Computed values

crystal & theory & shear modulus [GPa] & Young's modulus [GPa] & Poisson ratio & density [g/cm³] & hydrostatic bulk modulus [GPa] & universal anisotropy index & measured \\
\hline
ammineite (Cu(NH$_{3}$)$_{2}$Cl$_{2}$) & r2SCAN+rVV10 & 12.3 & 31.7 & 0.29 & 2.43 & 25.0 & 0.12 & Cu(NH3)2Cl2 (phase not stated): density = 2.32 g/cm³ (298 K) \\